compound	system	functional	remark	result
rutile-structured SiO2(110)–Ru(0001) interface	-	r2SCAN+rVV10 with HSE06 band edges	-	electron barrier 3.69 eV
monoclinic Cu2SiS3(010)/t-ZrO2(100) heterojunction	-	r2SCAN+rVV10 with HSE06 band edges	-	valence offset (film less substrate) 3.56 eV; conduction offset (film less substrate) 0.37 eV
crystalline Zr3TiN4/amorphous HfO2 interface, with 2 interfacial O atoms per nm²	-	DFT (r2SCAN)	a learned potential made the glass	work function of the parted electrode 4.711 eV; unrelaxed work of separation 3.758 J/m²
Pt2Si(101)–Co(0001) interface	-	r2SCAN+rVV10	-	work of separation 3.21 J/m²; work of adhesion (at most twice the metal's surface energy) 3.21 J/m²; contact angle 75 degrees; spacing 2.09 Å
BaxSr1−xTiO3 (x = 0.5)/PbSnxTi1−xO3 (x = 0.25) on PbSn0.25Ti0.75O3(001)	-	a dielectric-dependent hybrid with spin–orbit coupling	-	hole barrier from the first layer into the second -0.612 eV; calculated first layer's gap 3.261 eV; calculated second layer's gap 2.601 eV
P-4m2 InGaP2(100) [zincblende (110)] on F-43m GaP(110)	-	r2SCAN+rVV10 with HSE06 band edges	not checked against measurements	valence offset (film less substrate) 0.21 eV; conduction offset (film less substrate) -0.22 eV
Ta3B4 on Ga2AsP(001)	-	DFT (r2SCAN)	-	interface energy 1.59 J/m²
monoclinic Zn3Mo2O9(101)/TiO2(110) [P42/mnm] interface	-	r2SCAN+rVV10	-	work of separation 0.92 J/m²; shortest distance across 1.80 Å; interface dipole -0.05 eV
ZnxCd1−xSe (x = 0.6875)/ZnS0.0625Se0.4375Te0.5 on MgS0.4375Se0.5625(001)	-	HSE06 with spin–orbit coupling	-	electron barrier from the first layer into the second 0.631 eV; hole barrier from the first layer into the second -0.562 eV; calculated first layer's gap 1.899 eV; calculated second layer's gap 1.968 eV
zinc-blende BN(110)/orthorhombic MgB7(011) heterojunction	-	r2SCAN+rVV10 with HSE06 band edges	-	valence offset (film less substrate) -1.60 eV; conduction offset (film less substrate) 2.04 eV
amorphous Ho0.6Dy0.4O1.5 gate dielectric on GaN	-	DFT (r2SCAN)	a learned potential made the glass	insulator density 8.390 g/cm³; insulator's optical permittivity 3.821
tetragonal Nb4O5(100)/orthorhombic Sc2Te3(001) interface	-	r2SCAN+rVV10	this method failed a lab check: work of separation	work of separation 1.55 J/m²
amorphous Zr0.6Nb0.4O2.2 gate dielectric on GaN	-	DFT (r2SCAN)	a learned potential made the glass	insulator density 4.490 g/cm³; insulator's optical permittivity 4.114
hexagonal CdSe(11-20)/trigonal Te(10-10) heterojunction	-	r2SCAN+rVV10 with HSE06 band edges	-	valence offset (film less substrate) -1.28 eV; conduction offset (film less substrate) -0.24 eV
C49-TiSi2/Si(111) interface, with segregated Cl	-	DFT (r2SCAN)	-	interface energy 1.13 J/m²
hexagonal Hf2S(0001)/orthorhombic BiTaO4(010) interface	-	r2SCAN+rVV10 with HSE06 band edges	this method failed a lab check: a barrier's change between two metals on one substrate	electron barrier 0.66 eV; hole barrier 3.56 eV
H-phase Ti2AlN(0001)/monoclinic GaTe(20-1) interface	-	r2SCAN+rVV10	-	shortest distance across 2.58 Å; interface dipole 0.38 eV
Co(0001) on LaOBr(001) (matlockite structure)	-	r2SCAN+rVV10	this method failed a lab check: a work of adhesion's change between two substrates	work of separation 0.50 J/m²; work of adhesion (at most twice the metal's surface energy) 0.50 J/m²; contact angle 143 degrees
hexagonal YSi2(10-10)/cubic ZnTe(100) interface	-	r2SCAN+rVV10	-	shortest distance across 2.38 Å; interface dipole -0.23 eV
hexagonal V2AlC(0001)/tetragonal FeGa3(111) interface	-	r2SCAN+rVV10 with HSE06 band edges	this method failed a lab check: a barrier's change between two metals on one substrate	electron barrier 0.25 eV; hole barrier 0.67 eV
TiSi(101) film on Si(001) substrate, Pd on the Ti site at the interface	sheet concentration of 1.69×10¹⁴ atoms/cm²	DFT (r2SCAN)	another sort of site lies lower; a lone dopant may differ; an idealized interface; this method failed its lab check	energy relative to the main interface site (in place of Ti, in the interior of TiSi) 0.05 eV
orthorhombic BiTaO4(010)/palmierite-type Ba3P2O8(0001) heterojunction	-	r2SCAN+rVV10 with HSE06 band edges	-	valence offset (film less substrate) 0.34 eV; conduction offset (film less substrate) -2.50 eV
CrB-type NiB(110)/TiO2(101) [I41/amd] interface	-	r2SCAN+rVV10	this method failed a lab check: work of separation	work of separation 1.04 J/m²
amorphous Ti0.6Ca0.4O1.6 on 4H-SiC	-	DFT (r2SCAN)	a learned potential made the glass	insulator density 3.216 g/cm³; insulator's optical permittivity 3.808
TiAl3/H-terminated diamond(111) interface	-	r2SCAN with HSE06 band edges	this method failed its lab check	electron barrier 4.78 eV; hole barrier 0.52 eV
amorphous ZrO2 gate dielectric on SiGe3	-	r2SCAN with hybrid band edges	a learned potential made the glass; this method failed its lab check	electron barrier 1.693 eV; hole barrier 2.937 eV
ZrCu5/In2AsP(001) interface	-	DFT (r2SCAN)	-	interface energy 0.36 J/m²
orthorhombic RuSb2(010)/orthorhombic BaAu2P4(011) heterojunction	-	r2SCAN+rVV10 with HSE06 band edges	-	valence offset (film less substrate) -0.12 eV; conduction offset (film less substrate) -0.37 eV
HfRh3 on AlGaAs2(001)	-	DFT (r2SCAN)	-	interface energy 0.32 J/m²
Hf4CuSi4 on Si(001)	-	DFT (r2SCAN)	-	interface energy 0.54 J/m²
rhombohedral HgIn(10-14)/hexagonal Ti2AlC(0001) interface	-	r2SCAN+rVV10	-	work of separation 3.06 J/m²; shortest distance across 2.81 Å; contact potential -0.61 eV
amorphous Si0.9Ba0.1O1.9 on InAlAs2	-	r2SCAN with hybrid band edges	a learned potential made the glass; this method failed its lab check	electron barrier 3.029 eV; hole barrier 3.888 eV